Calculated properties

O6PbY2Zr (R3) by r²SCAN => bulk modulus 136 GPa